formula  space group  case  method  density of states within about 0.4 eV of the Fermi energy [states/eV per atom]
Ti2PdAl8  P4/mmm  neutral Al vacancy (site 1 of 3), 44-atom cell  TM  0.469